Simulation summary

Task: estimate the r2SCAN result for IrRu2Y3 (P4/mmm).
Answer: electronic density of states at the Fermi level N(EF) 0.50 per eV per atom

Q: What does r2SCAN give for RhCoLaAs2 (P4/nmm)?
A: The mean Bader effective charge QB of La is 1.57 e, the mean Bader effective charge QB of Co is -0.01 e, the mean Bader effective charge QB of Rh is -0.58 e and the mean Bader effective charge QB of As is -0.49 e.

Q: What does r2SCAN give for CuAmW2O8 (P-1)?
A: The size of the spin moment per americium atom with spin-orbit interaction included is 5.24 μ_B.

Task: estimate the r2SCAN result for Hf2GaAs3 (P-4m2).
Answer: imaginary dielectric function ε2 (interband only) at 3 eV 17 and imaginary dielectric function ε2 (interband only) at 5 eV 15